First-principles data

AlB2As3 (space group I-4m2)
functional: GW (G0W0 from PBE)
computed smallest direct gap: 1.362 eV